Simulation summary

monoclinic Al3InZn2O8 (space group Cm, No. 8), -4.5% (010) biaxial strain, out-of-plane dimension fixed / DFT (PBE) / CBM effective mass: 0.32 m₀
tetragonal GaAlCdS4 (space group I-4, No. 82) / mBJ / CBM effective mass: 0.32 m₀